When the (0001) surface of Fe6CoGe (R-3m) is calculated with RPBE (remark: on (0001), next to Fe), the energy of N2's fragments side by side in RPBE is 0.42 eV.

When a (114)-oriented surface of InCd₃Pt₄ (I4/mmm) is calculated with RPBE (remark: on (114), next to Cd, In and Pt), the energy of N2's fragments side by side in RPBE is 4.36 eV.